With r2SCAN, we obtain for the interstitial-substitutional C-Cl pair (Cl on the Mo site) in Mo (molybdenum) (space group Im-3m) (108-site supercell) (remark: not checked against measurements; the interaction reaches far, so further shells and periodic images may matter; only an order of magnitude, with no vibrational entropy) a log₁₀ K_eq for the pairing reaction X + Y ⇌ XY at 100 °C (dilute limit, concentrations normalized per host atom) of 11.7 and a log₁₀ K_eq for the pairing reaction X + Y ⇌ XY at 400 °C (dilute limit, concentrations normalized per host atom) of 6.3.